Computed values

rev-vdW-DF2//r²SCAN+rVV10 gives the removal of one surface atom as CH(g) on originally adsorbate-free diamond(100) with rows of non-buckled dimers in 2×1 order, with 2.0 H nm⁻² added by adsorption (1.01 nm² surface cell) (remark: not checked against measurements; an upper bound; its electronic state is in doubt; r2SCAN+rVV10's magnetism here may be an artefact) a removal energy (at the easiest site found, with any ligands taken from the surface) of 10.50 eV.

PBEsol ΔSCF on r²SCAN+rVV10 geometries predicts that a surface Ru atom (bonded to 6 Al and 4 Ru, and to F of the adsorbate; level with the adsorbate-free surface's top heavy atom) beside reacted ClF3 (split into Cl (on Al and Ru), F (on Al and Ru) and 2 × F (on Al)) on clean RuAl(110) surface (coverage = 1.00/nm2) (remark: its lab check passed, but had no case like this; its calibration, in a metal, may not carry over; other products may be lower) has a core-level Ru 3d5/2 binding energy (from the Fermi level, calibrated to one measured line) of 278.52 eV.